DFT results

Within HSE, a Sn dopant on a Ge site (site 1 of 2) in Ge3Te4 in R-3m (1-in-12 replacement) is found to have a near-Fermi-level density of states (DOS, window half-width ≈ 0.4 eV) of 0.466 states/eV per atom.
Within HSE, NiPt4Fe4 in I4/mmm is found to have a theoretical band gap of 0.0 eV.
ordered Pt2Al1.5In1.5 in Cm was studied in r²SCAN, where its formation enthalpy equals -0.8 eV/atom.
Au2Pd3Ca(0001) surface in R-3m (thickness t = 21.0 Å) was studied in AM05, where its work function φ equals 3.3 eV.